Simulation summary

La2PdGa10 (I4/mmm)
functional: vdW-DF3-opt1
remark: doubtful: it includes the strain energy of another functional's geometry
formation energy: -0.54 eV per atom

Cr2AlC (R3m)
functional: hybrid DFT (HSE06)
remark: doubtful: it includes the strain energy of another functional's geometry
formation energy: 0.33 eV per atom

Cd2HgTe3 (Imm2)
functional: MS-B86bl
remark: doubtful: it includes the strain energy of another functional's geometry
formation energy: -0.37 eV per atom

Hf2Ta2TeSe (Imma)
functional: MACE-MPA-0 (machine-learned potential)
remark: doubtful: it includes the strain energy of another functional's geometry
formation energy: -0.62 eV per atom

RbKMn2Cl6 (Cmmm)
functional: BLYP
formation energy: -1.78 eV per atom

Ni4CoAu2In3 (Pm)
functional: optB88-vdW
remark: doubtful: it includes the strain energy of another functional's geometry
formation energy: 0.05 eV per atom

Mg4ScSe5 (I4/mmm)
functional: rev-vdW-DF2
remark: doubtful: it includes the strain energy of another functional's geometry
formation energy: -1.28 eV per atom

SiGeS4 (P2_1)
functional: DFT (r2SCAN)
remark: doubtful: it includes the strain energy of another functional's geometry
formation energy: -0.59 eV per atom

SnPtO4 (C2/m), 2D sheet, 1 layer
functional: OFR2
remark: doubtful: it includes the strain energy of another functional's geometry
formation energy: -1.05 eV per atom

Sn4Cd4S4Te3Se (Fmm2)
functional: MACE-MPA-0 (machine-learned potential)
formation energy: -0.38 eV per atom

NaLi2Ca6N3Te3 (C2/m)
functional: hybrid DFT (HSE06)
formation energy: -1.12 eV per atom

Ca8MgZn5 (Amm2)
functional: MACE-MPA-0 (machine-learned potential)
formation energy: -0.14 eV per atom

MgCdPt4Ga2 (Cmmm)
functional: OFR2
formation energy: -0.57 eV per atom

Sc4Ti4Si3Ge (I4mm)
functional: DFT (PBEsol)
formation energy: -0.75 eV per atom

NaLi2AcP2 (P-3m1)
functional: PET-OMat-S (machine-learned potential)
formation energy: -0.91 eV per atom

TaMnNi3Rh3 (Amm2)
functional: BEEF-vdW
formation energy: -0.30 eV per atom